DFT results

According to HSE06, C16H20ClNO2 (space group P-1) has a theoretical direct band gap of 4.58 eV and a theoretical energy gap including spin-orbit interaction of 4.56 eV. At the HSE06 level, C4H3FN2O2 (space group P21/c) shows a theoretical direct band gap of 4.47 eV and a theoretical energy gap including spin-orbit interaction of 4.41 eV.